Computed values

compound  symmetry  case  functional  remark  A_iso(¹¹⁵In) [MHz]  ¹¹⁵In dipolar hyperfine coupling T (A∥ = A_iso + 2T) [MHz]
bixbyite In2O3  Ia-3  C-H pair (C_O–H_i), charge 0, spin 1/2, about C1 symmetry, nucleus: In with 5 O at 2.15 to 2.26 Å, 1 C at 2.16 Å and 1 H at 2.41 Å, 2.16 Å from the atom with the most spin  r2SCAN on HSE06 geometries  this charge is never the stable one; the isotropic part lacks core polarization  -91.7  12.2
zinc-blende InP  F-43m  Si on In's site next to a vacancy of In, charge -1, spin 1/2, about C1 symmetry, nucleus: In with 4 P at 2.54 to 2.61 Å, 2.55 Å from the atom with the most spin  DFT-HSE06  the isotropic part lacks core polarization  -107  3.17